## Si: the Si(001) surface with 2 Cl and 1 Si added, structure 09d2d5
PBEsol results
relative energy (starting structure = 0): -0.09 eV